DFT results

Within DFT (PBE), Al substituting for Si in FeB-type TiSi (space group Pnma) (1 in 16) is found to have a lattice parameter a of 6.547 Å, a b of 3.656 Å, a c of 5.024 Å, a mean dopant-site bond length (CN = 9) of 2.629 Å and a relative change in volume per atom of 0.816 %.

Within r2SCAN meta-GGA, rhombohedral ScInGa2O6 (space group No. 146) is found to have a formation enthalpy of -2.42 eV atom⁻¹.

Within PET-OMat-S+D3(BJ) (machine-learned potential), monoclinic GaCl3 (space group No. 12) is found to have a cell volume per atom of 23.3 Å³ per atom.

Within SevenNet-0 (machine-learned potential), tetragonal HfSn3O8 (space group No. 111) is found to have a cell volume per atom of 11.8 Å³ per atom.

ScV4N5 (space group P4/mmm) was studied in DFT (PBE), where its density of states within about 0.4 eV of the Fermi energy equals 0.597 states/eV per atom.

Within DFT-LDA, a neutral C monovacancy (VC) in tetragonal GeSi2C2Sn (space group No. 119) (relative to the pure elements, supercell of 30 atoms) (remark: doubtful: it includes the strain energy of another functional's geometry) is found to have a defect formation enthalpy ΔHf of 0.01 eV.

Within PET-OMat-S (machine-learned potential), the (11-20) surface of VNbC2 (space group P-6m2) (4.5 Å film) is found to have a specific surface energy of 2.85 J m⁻².

Within rev-vdW-DF2, a nanosheet of CdCl2-type CoCl2 (space group No. 166) (4L) is found to have a largest local spin magnetic moment μ_spin of 2.481 Bohr magnetons.

Experiment gives Si0.5Ge0.5 (alloy, amorphous) an optical gap of 1.45 eV (film, hydrogenated a-Si,Ge:H, about 50 at.% Ge, glow discharge, Tauc plot). zinc-blende SiGe (space group F-43m) was studied in HSE06 hybrid DFT, where its calculated energy gap equals 1.15 eV.

A Mo substitutional on vanadium (Mo_V) in 211 MAX phase V2AlC (1 in every 16 substituted) was studied in DFT-LDA, where its density of states within about 0.4 eV of the Fermi energy equals 0.550 states/eV per atom.

tetragonal Sr2ZrRuO6 (space group No. 87) was studied in r2SCAN meta-GGA, where its net spin moment equals 0.20 Bohr magnetons per atom.

Within DFT (PBEsol), a neutral Zn monovacancy (VZn) in tetragonal Zn2Cd3S4Te (space group No. 119) (simulation box of 30 atoms) (remark: doubtful) is found to have a net magnetic moment of the simulation cell (spin only) of 0.260 Bohr magnetons and a largest local spin magnetic moment μ_spin of 0.030 Bohr magnetons.